Sr3Ti2O6 (I4/mmm)
functional: PBEsol+DMFT
largest long-lived d-shell local moment in the paramagnetic state: 0.209 Bohr magnetons
max. instantaneous d moment: 1.318 Bohr magnetons
mass enhancement factor: 1.319

AlCo<sub>2</sub>Ni (R3m, No. 160), Ru<sub>Co</sub> (next to 9 Co and 3 Ni), 25% Ru doping
functional: PBEsol+DMFT
largest long-lived d-shell local moment in the paramagnetic state: 0.621 Bohr magnetons
max. instantaneous d moment: 1.603 Bohr magnetons

Mo3VTe8 (P-6m2), Se substituting for Te (site 3 of 4), 1 in 24
functional: PBEsol+DMFT
largest long-lived d-shell local moment in the paramagnetic state: 0.772 Bohr magnetons
max. instantaneous d moment: 2.006 Bohr magnetons

Mn<sub>2</sub>P<sub>2</sub>Zr (I4/mmm, No. 139), (100) face, film thickness 3.8 Å
functional: PBEsol+DMFT
largest long-lived d-shell local moment in the paramagnetic state: 0.906 Bohr magnetons
max. instantaneous d moment: 2.131 Bohr magnetons
mass enhancement factor: 1.945

Fe<sub>12</sub>Pd<sub>3</sub>Pt (Im-3m, No. 229), Cd<sub>Pd</sub>, 1 of 6 replaced
functional: PBEsol+DMFT
largest long-lived d-shell local moment in the paramagnetic state: 2.084 Bohr magnetons
max. instantaneous d moment: 2.530 Bohr magnetons

Nb<sub>2</sub>Ta (I4/mmm, No. 139)
functional: PBEsol+DMFT
largest long-lived d-shell local moment in the paramagnetic state: 0.128 Bohr magnetons
max. instantaneous d moment: 1.738 Bohr magnetons
mass enhancement factor: 1.079

Cr<sub>2</sub>GaN (R3m, No. 160)
functional: PBEsol+DMFT
largest long-lived d-shell local moment in the paramagnetic state: 0.968 Bohr magnetons
max. instantaneous d moment: 2.200 Bohr magnetons
mass enhancement factor: 2.029

Fe5Pt4Ni (Pmmm)
functional: PBEsol+DMFT
largest long-lived d-shell local moment in the paramagnetic state: 2.498 Bohr magnetons
max. instantaneous d moment: 2.759 Bohr magnetons

MnTaTe<sub>2</sub> (P2<sub>1</sub>/c, No. 14), two-dimensional structure, 1 monolayer
functional: PBEsol+DMFT
largest long-lived d-shell local moment in the paramagnetic state: 1.278 Bohr magnetons
max. instantaneous d moment: 2.355 Bohr magnetons
mass enhancement factor: 2.263

Be<sub>6</sub>NiZn (R-3m, No. 166), (11-20) face, film thickness 7.3 Å
functional: PBEsol+DMFT
largest long-lived d-shell local moment in the paramagnetic state: 0.043 Bohr magnetons
max. instantaneous d moment: 0.875 Bohr magnetons
mass enhancement factor: 1.052

FePd2Au (P4/mmm), (110) surface, 7.8 Å film
functional: PBEsol+DMFT
largest long-lived d-shell local moment in the paramagnetic state: 3.008 Bohr magnetons
max. instantaneous d moment: 3.105 Bohr magnetons

Ca3Fe3Si2SbO14 (P321), neutral Si vacancy, 46-atom cell
functional: PBEsol+DMFT
remark: not the ground state
largest long-lived d-shell local moment in the paramagnetic state: 4.687 Bohr magnetons
max. instantaneous d moment: 4.716 Bohr magnetons